When an ordered monolayer of the alkyne C14H26 (R-C≡CH → RCC* + ½ H2, R = dodecyl) on adsorbate-free Al(111) surface (surface density 3.63 molecules per nm², 1 in each cell) is calculated with rev-vdW-DF2 (remark: this kind of calculation missed its lab check; such changes were mostly too negative; a thicker slab binds a little more weakly), the change in work function after coating (Δφ) is -1.20 eV. We ran RPBE//r2SCAN+rVV10 on initially bare tetragonal SrTiO3(001), SrO-ended, after replacing 2.5 O per nm² by S (1.21 nm² cell) and found that its modification-induced vacuum level shift, measured against the potential deep inside the slab is 1.81 eV. When C_O with added H near the a-Al2O3/a-In3GaZn2O8 interface (at a depth of 5.3 Å in amorphous In3GaZn2O8 from interface 1) is calculated with HISS (remark: one site in one model; includes a wider rearrangement of the stack; an unsure charge correction; the passivant doesn't stay bonded at the defect; its depth differs with its charge; not checked against measurements), the reaction energy of passivation with H2 as the atomic reservoir, EF at midgap of amorphous In3GaZn2O8 (negative if exothermic) is -2.09 eV. We ran RPBE//r2SCAN+rVV10 on a neutral Mg atom on Ga's site in clean GaSb(110) (1.58 nm² cell) (remark: r2SCAN+rVV10 missed its lab check) and found that its energy change on moving the atom from the sixth layer to the top layer is -0.08 eV, its total-energy difference E_2nd layer − E_6th layer is -0.24 eV, its E(layer 3) − E(layer 6) is 0.02 eV and its energy of the atom in the fourth layer relative to the sixth layer is -0.01 eV. When a near-interface Si dangling bond with three O neighbours in SiO2/Si(001) (model 4) (3.3 Å into the amorphous SiO2 from interface 1, total charge 0, reaction: Si• + HF → Si-F + H) is calculated with r2SCAN+rVV10 (remark: one path at one site in one model; the released atom ends up bonded, not free; the reactants have a lower arrangement; not checked against measurements), the Ea (forward) is 0.56 eV. When silver impurity atoms dissolved in Nb4N3 in I4/mmm (element-rich limits at μi = μi(pure element) or where a vacancy formation energy reaches zero, other compounds neglected) is calculated with DFT (r2SCAN) (remark: not checked against measurements), the activation energy for interstitial diffusion at equilibrium under Nb-rich conditions, referenced to the most stable site is 5.95 eV and the activation energy for interstitial diffusion at equilibrium under N-rich conditions, referenced to the most stable site is 7.58 eV. When O-site vacancy in amorphous quaternary In–Hf–Zn–O, In:Hf:Zn = 3:1:2 is calculated with HSE06 (relaxed in HSE06) (remark: a learned potential made the glass; not checked against measurements), the σ of the lowest one-hop vacancy barrier over sites, charge +2 is 0.29 eV. We ran RPBE ΔSCF on r2SCAN+rVV10 geometries on a surface Ti atom (bonded to 3 O and 3 N, and to C of the adsorbate; 0.9 Å below the adsorbate-free surface's top heavy atom) beside intact adsorbed CF2 on O/TiN(111) (1 ML in bulk-continuation N sites, 1/3 of the O present as OH) (θ = 1.08 nm⁻²) (remark: its lab check passed, but had no case like this; an idealized termination; at best metastable, as a reacted form is lower) and found that its Ti 2p3/2 relative binding energy (substrate line set to zero) is 0.21 eV.